crystal; method; Be-N distance (centre to ligand) [Å]; intrinsic atomic orbital charge on the central Be [e]; Bader charge on the central Be [e]
gaseous Be(NMe2)2; PBE0-D3(BJ); 1.507; 1.57; 1.69